Task: estimate the PBEsol result for delafossite CuInO₂ (R-3m) (+0.5% axial strain in the [0001] direction).
Answer: elastic strain energy 0.216 meV atom⁻¹ and uniaxial normal stress (compression negative) 1.248 GPa

Q: What does PBEsol give for trigonal Y₃Sb₂Te (P-3m1)?
A: The incompressibility is 65 GPa.

Q: What does PBEsol give for rhombohedral KTlPb₂Cl₆ (R3) (biaxial ε_∥ = +2%, (10-10) plane)?
A: The calculated E_gap is 2.83 eV.

Q: What does HSE06 give for rhombohedral ordered Ga₀.₅Al₀.₅N (R-3m) (external pressure of 6 GPa)?
A: The calculated E_g (direct) is 4.498 eV.

Q: What does LDA give for orthorhombic Sc₃SeP₂ (Immm)?
A: The DOS within ~0.2 eV of E_F is 0.284 states/eV per atom.

Q: What does HSE06 give for tetragonal La₃RuZn₂ (P4/mmm) (biaxial ε_∥ = -1.6%, (001) plane) (remark: without LO-TO splitting)?
A: The top zone-centre optical mode is 139 cm^-1.

Task: estimate the PBEsol result for monoclinic Pb₂MgSnSe₄ (P2/m) (+2.25% axial strain in the [010] direction).
Answer: elastic strain energy 2.424 meV atom⁻¹ and uniaxial normal stress (compression negative) 1.337 GPa

Q: What does HSE06 give for trigonal ordered In₀.₅Al₀.₅P₀.₂₅As₀.₇₅ (P3m1) (+2.4% biaxial strain parallel to (10-10), zero out-of-plane strain)?
A: The average nearest-neighbor distance is 2.509 angstrom, the shortest Al–neighbor distance in the first coordination shell is 2.414 angstrom and the distance from aluminum to the furthest atom in its first coordination sphere is 2.547 angstrom.

Q: What does PBEsol give for orthorhombic CsBrF₂ (Pnnm) (+1.5% biaxial strain parallel to (010), zero out-of-plane strain) (remark: without LO-TO splitting)?
A: The top zone-centre optical mode is 449 cm^-1.

Task: estimate the r²SCAN+D3(BJ) result for TiVTaS6 (P3m1).
Answer: calculated E_gap 0.00 eV

Task: estimate the HSE06 result for tetragonal CuIn₃P₂Te₂ (P-4m2).
Answer: calculated E_gap 0.83 eV

Task: estimate the r2SCAN result for HfZr4Cu (P4/mmm).
Answer: DOS within ~0.2 eV of E_F 1.119 states/eV per atom, directionally averaged bare plasma frequency 3.846 eV, Drude ħω_p (ab-plane component) 4.173 eV, ⟨ρλ⟩ (orientational average) 11.83 10⁻¹⁶ Ω m², in-plane ρ_0 × λ (⊥ c) 9.796 10⁻¹⁶ Ω m² and ρ × λ parallel to the c axis 20.22 10⁻¹⁶ Ω m²

Q: What does HSE06 give for orthorhombic Hf₂SiN (Immm) (remark: without LO-TO splitting)?
A: The top zone-centre optical mode is 669 cm^-1.

Q: What does r²SCAN-L give for Ti2NbGe6 (C222)?
A: The DOS within ~0.2 eV of E_F is 0.359 states/eV per atom.

Task: estimate the r²SCAN+rVV10 result for Ta2VFe3 (R-3m) (remark: doubtful).
Answer: magnetic moment 0.92 μB/atom

Q: What does r2SCAN give for 2H-YCuO₂ (P6₃/mmc) (-1.6% axial strain in the [0001] direction)?
A: The elastic strain energy is 2.702 meV atom⁻¹ and the uniaxial normal stress (compression negative) is -3.497 GPa.